* bare (111)-oriented copper surface, ordered monolayer of the carboxylic acid C19H38O2 (R-COOH → RCOO* + ½ H2, R = octadecyl): r²SCAN+rVV10 on rev-vdW-DF2 geometries (remark: not checked against measurements; a small difference, which magnifies errors) ΔE per added molecule (3.64 → 4.55 molecules/nm², ΔE < 0 favorable) -2.3 eV, ΔE per added molecule (4.55 → 5.21 molecules/nm², ΔE < 0 favorable) -2.5 eV
* scandium-doped Hf0.5Zr0.5O2, monoclinic P21/c polymorph, 6.25% cation-site substitution, 1.56% of O sites vacant as compensation, cell and ions relaxed to zero stress, single Hf15Zr15Sc2O63 SQS cell: r²SCAN+rVV10 average clamped static dielectric constant 18.2, lowest principal static dielectric constant at constant strain 15.3, intermediate principal static dielectric constant at constant strain 19.0, largest principal static dielectric constant at fixed strain 20.3
* substitutional oxygen on the nitrogen site in an orthorhombic Hf0.5Zr0.5O2 capacitor with TiN(111) top and bottom electrodes, 1.2 angstrom beneath interface no. 1 within the electrode, bonding partners 6 Ti, 6.3×10¹³ per square centimetre: hybrid DFT (HSE06) (remark: one site in one model; the oxide holds a little charge at the Fermi level; run without spin; only its sign was checked against measurements) change in n-type Schottky barrier height, ΔSBH_n (positive with rising EWF) 0.01 eV
* a-HfO2 slab with 6.7 surface OH per nm², tetrakis(dimethylamido)hafnium adsorbed on a full inhibitor layer of pyrrole (bound by pyrrole + OH* → C4H4N* + H2O; 3.3 per nm²), lateral cell area: 1.19 nm²: transition-state theory on rev-vdW-DF2//r²SCAN+rVV10 (remark: not checked against measurements; one patch of a glass that a learned potential made; with estimated vibrations) Arrhenius activation energy for molecular desorption (250 °C) 0.73 eV, log10 of the molecular desorption rate constant in s⁻¹ at 150 °C 10.4, log10 of the molecular desorption rate constant in s⁻¹ at 250 °C 12.1
* CH3NC(CH3)O adsorbate on Rh(111): rev-vdW-DF2 (remark: this method missed its lab check) formation energy (gas-phase reference states: CH4, NH3, H2O, H2) 2.14 eV
* amorphous In-Zn oxide (In:Zn = 5:1), O atom (bonded to 2 In and 1 Zn; 2.77 Å from the defect) at an O vacancy holding one H (charge +1; as H on metal; the missing O was bonded to 1 In and 2 Zn; nearest metals In at 1.8 Å, Zn at 2.1 Å, Zn at 2.7 Å, In at 3.6 Å and In at 3.6 Å): DFT (r2SCAN) (remark: such values missed their lab check; a learned potential made the glass) electric quadrupole coupling constant C_Q of the O-17 nucleus 4.94 MHz, η_Q 0.57
* amorphous In-Zn-O with In:Zn = 1:3, Zn atom (bonded to 4 O; 3.72 Å from the defect) at an O vacancy (charge 0; the missing O was bonded to 2 In and 2 Zn; nearest metals Zn at 1.6 Å, Zn at 1.8 Å, In at 1.9 Å, In at 2.8 Å and Zn at 2.9 Å): HSE06 on r²SCAN geometries (remark: such values missed their lab check; a learned potential made the glass) ⁶⁷Zn quadrupole coupling C_Q (eQV_zz/h) -19.5 MHz
* the gas-phase dissociative ionization e⁻ + CHBr → CBr⁺ + H + 2 e⁻: ωB97M-V//ωB97X-D3(BJ) (remark: a ground state's spin is unsure) 0 K thermochemical limit for the reaction 12.14 eV
* monoclinic HfO2, space group P21/c, anion-doped with nitrogen (9.38% of anion sites) and containing 4.69% compensating oxygen vacancies, Hf32O55N6 periodic cell, no epitaxial constraint, relaxed lattice: r²SCAN+rVV10 (remark: not checked against measurements) bulk modulus (Voigt–Reuss–Hill average) 222 GPa, VRH shear modulus 100 GPa
* N_O defect in a-In-Ga-Zn-O with a cation ratio of In:Ga:Zn = 4:2:3, on O site, pre-defect bond distances 1.94 Å to Zn and 2.12/2.24/2.28 Å to In: HISS (remark: a learned potential made the glass; not checked against measurements, and a related check on crystals missed; one site in one model) (+/−) thermodynamic transition level below the conduction band edge 1.18 eV, (+/−) thermodynamic transition level above the valence band edge 1.84 eV
* AlMe2Cl adsorbed on bare tetragonal SrTiO3(001), TiO2-ended, 0.83 intact molecules per nm²: rev-vdW-DF2//r²SCAN+rVV10 (remark: not checked against measurements; partly dissociated, with a bond stretched by over 18%; the real surface's reconstruction is left out; at best metastable, as a reacted form is lower in r2SCAN+rVV10) adsorption energy relative to ½ [AlMe2Cl]2 -1.72 eV
* α-PbO2-type TiO2 with 2 Al and 2 Ta both substituting for Ti per 8 formula units, lowest-energy configuration found, relaxed to zero stress, space group P-1: r²SCAN+rVV10 (remark: not checked against measurements; the α-PbO2-type cell's phonons weren't tested) average Al bond length 1.905 Å, Al effective coordination number 5.9, average Ta bond length 1.973 Å, Ta effective coordination number 5.7, average Ti bond length 1.938 Å, Ti effective coordination number 5.4
* reaction Ta(NH2)Cp(CO)* → TaCp(NH)(CO)* + H* on N-terminated ε-TaN(10-11): RPBE//rev-vdW-DF2 (remark: this method puts whole depositions too far uphill) reaction energy for separately adsorbed reactants and products -0.59 eV
* a-Al2O3 slab with 7.2 surface OH per nm², dicarbonyl(methylcyclopentadienyl)(nitrosyl)molybdenum adsorbed on a full inhibitor layer of bis(dimethylamino)dimethylsilane (bound by SiMe2(NMe2)2 + H* → SiC4H12N* + C2H7N; 1.8 per nm²), lateral cell area: 1.11 nm²: transition-state theory on r²SCAN+rVV10 (remark: not checked against measurements; one patch of a glass that a learned potential made; the slab has a lower form; with estimated vibrations) Arrhenius activation energy for molecular desorption (250 °C) 0.53 eV, log₁₀ of the Arrhenius prefactor for desorption of the intact molecule, in s⁻¹, at 250 °C 17.9, log10 of the molecular desorption rate constant in s⁻¹ at 150 °C 11.5, log10 of the molecular desorption rate constant in s⁻¹ at 250 °C 12.8
* AlMe3 adsorbed on β-Si3N4(0001) with 6.0 Si-H and 6.0 NH per nm², 0.67 intact molecules per nm²: RPA+rSE@PBEsol//r²SCAN+rVV10 (remark: not checked against measurements; counts from the monomer, though the vapour can be largely dimers) E_ad (negative values indicate attraction to the surface) -0.99 eV
* dissociation of an isolated GaCl3(OH2) molecule into GaCl2(OH2) and Cl⁻ upon capture of a free electron: r²SCAN-D4//ωB97X-D3(BJ) (remark: not checked against measurements) 0 K thermochemical limit for the reaction 0.68 eV
* zinc-blende Si0.5Ge0.5 in F-43m, #216, manganese at the silicon position, chemically ordered alloy, most stable configuration at every charge state: DFT (r2SCAN) (remark: not checked against measurements) (−/2−) thermodynamic transition level above the valence band edge 0.63 eV, shift per unit pressure of the (-1/-2) defect level measured from the valence band edge, E_T − E_V 12 meV/GPa, pressure coefficient of the (-1/-2) transition level relative to the conduction band, as depth below the CBM -30 meV/GPa
* HF attack on a Sn(OH)3-OSn(OH)3 cluster representing SnO2 with Sn–O bond rupture in aqueous medium, +2 explicit H₂O, c(etchant) = 1 mol/L, metal first coordinates the entering group, alternative to the most favorable path found: LC-ωPBE-D3(BJ)/SMD//B3LYP-D4 (remark: this method missed its lab check; the metal has fewer neighbors than in many solids, so may react far more easily than its film; the metal may hold too few waters; ωB97M-V's barriers on metals are below measured ones; forms with a further bridge, which can be much lower, were left out) ΔG‡(25 °C, largest rise from reactants or any earlier minimum) 44.6 kJ/mol
* zinc-blende BN, zirconium at the boron position: r²SCAN with HSE06 band edges (remark: not converged with the cell's size; such peaks were too low in GaN; this method missed its lab check on levels) free-to-bound emission peak (radiative hole capture, initial q = 0) 4.32 eV
* adsorbed Ni cluster of size n = 4 on Ru(0001), unreacted on the surface: r²SCAN+rVV10 (remark: this method missed its lab check; the program warned about an electronic state) energy of the heaped or upright form less the flat-lying form 1.04 eV
* β-Ga2O3 in C2/m, Ni on Ga's site, charge -1, spin 1, on the Ga site with 6 O at a mean 2.00 Å, about Cs symmetry, nucleus: Ni with 6 O at 2.01 to 2.14 Å, part of the defect and with the most spin: hybrid DFT (HSE06) (remark: transition-metal guests' couplings missed their lab check; the orbital term is left out, and may be large) dipolar hyperfine parameter T for ⁶¹Ni (A_∥ = A_iso + 2T) 3.95 MHz
* Al(C2H5)3Cl on Al/Ni-terminated NiAl(110): r²SCAN+rVV10//rev-vdW-DF2 (remark: the same calculation in rev-vdW-DF2 missed its lab check) energy of formation from Al(s), CH4(g), HCl(g) and H2(g) 2.64 eV
* P42/nmc-phase Hf0.5Zr0.5O2 whose cation sites are 18.8% Lu and whose O sites are 4.69% vacant, the vacancies compensating the dopant, cell and ions relaxed to zero stress, single Hf13Zr13Lu6O61 SQS cell: r²SCAN+rVV10 (remark: nearer to cubic than to tetragonal) average Born effective charge of Lu 3.90 e, average Born effective charge of Hf 5.20 e, average Born effective charge of Zr 5.33 e, average Born effective charge of O -2.63 e
* gaseous 1-C4H8, name: 1-butene: binary-encounter-Bethe (BEB) theory on Hartree-Fock orbitals with an ωB97M-V threshold (remark: not checked against measurements) electron-impact total ionization cross section (TICS) at 70 eV 10.2 Å², electron-impact total ionization cross section (TICS) at 100 eV 9.94 Å², electron-impact total ionization cross section (TICS) at 200 eV 7.86 Å², electron-impact total ionization cross section (TICS) at 500 eV 4.59 Å², electron-impact total ionization cross section (TICS) at 1000 eV 2.78 Å²